First-principles data

Compound  Symmetry  Theory  Remark  Enthalpy of mixing ΔH_mix from the C2/m end members Nb2O5 and V2O5 [meV atom⁻¹]
triclinic VNbO5  P-1, No. 2  DFT (LDA)  doubtful: it includes the strain energy of another functional's geometry  17.35